Computed values

When Co substituting Si at the Σ3 (112)[1-10] symmetric tilt GB in Fm3̄m fluorite CoSi$_2$ (one antisite atom per 1.04 nm²) is calculated with r²SCAN (remark: not checked against measurements), the segregation energy at the most stable site, relative to a substitutional site in bulk CoSi$_2$ (negative = favorable segregation) is -0.79 eV.